Compound	Space group	Functional	ρ_calc [g/cm^3]	Average nearest-neighbor distance [Å]
TaGaO4	P21212	HSE06 hybrid DFT	8.073	1.938